Q: What does SevenNet-l3i5 (machine-learned potential) give for ScPtAl (Pnma) (remark: without LO-TO splitting)?
A: The ω_max(Γ) is 289 cm-1.

Task: estimate the DFT-PBEsol result for yttrium scandium telluride (YScTe) (#129) (remark: without LO-TO splitting).
Answer: ω_max(Γ) 271 cm-1

Task: estimate the PET-OMat-S (machine-learned potential) result for the Co-Pt-Ni compound CoPt4Ni (#123) (remark: without LO-TO splitting).
Answer: ω_max(Γ) 240 cm-1

Task: estimate the DFT-PBEsol result for the Sr-Au-Zn-Ga compound SrAu2ZnGa (#119) (remark: without LO-TO splitting).
Answer: ω_max(Γ) 167 cm-1

Q: What does DFT-PBEsol give for the Sr-Hg-Pb compound Sr4HgPb2 (#166) (remark: without LO-TO splitting)?
A: The ω_max(Γ) is 112 cm-1.

Q: What does DFT-PBEsol give for MgAg5Ga6 (C2/m) (remark: without LO-TO splitting)?
A: The ω_max(Γ) is 260 cm-1.

Q: What does PET-MAD-S 1.6 (machine-learned potential) give for Au3Ag2In (Pmmn) (remark: without LO-TO splitting)?
A: The ω_max(Γ) is 145 cm-1.

Q: What does PET-OMat-S (machine-learned potential) give for ZrTa5Mo6 (Immm) (remark: without LO-TO splitting)?
A: The ω_max(Γ) is 234 cm-1.

Task: estimate the MACE-MPA-0 (machine-learned potential) result for GaAlNP (#26) (remark: without LO-TO splitting).
Answer: ω_max(Γ) 566 cm-1

Q: What does DFT-PBEsol give for the Ti-Ni compound Ti6Ni7 (#166) (remark: without LO-TO splitting)?
A: The ω_max(Γ) is 375 cm-1.

Task: estimate the SevenNet-l3i5 (machine-learned potential) result for Ta4MnSi (P4/mcc) (remark: without LO-TO splitting).
Answer: ω_max(Γ) 389 cm-1

Q: What does DFT-PBEsol give for tantalum tungsten molybdenum phosphide (TaWMo2P4) (#156) (remark: without LO-TO splitting)?
A: The ω_max(Γ) is 449 cm-1.

Q: What does DFT-PBEsol give for SrZnSb2 (I4/mmm) (remark: without LO-TO splitting)?
A: The ω_max(Γ) is 185 cm-1.

Task: estimate the DFT-PBEsol result for Pb6S2SeTe3 (#12) (remark: without LO-TO splitting).
Answer: ω_max(Γ) 159 cm-1

Task: estimate the DFT-PBEsol result for strontium copper arsenide (SrCuAs) (#187) (remark: without LO-TO splitting).
Answer: ω_max(Γ) 214 cm-1

Q: What does DFT-PBEsol give for nickel niobium oxide (NiNbO4) (#109) (remark: without LO-TO splitting)?
A: The ω_max(Γ) is 793 cm-1.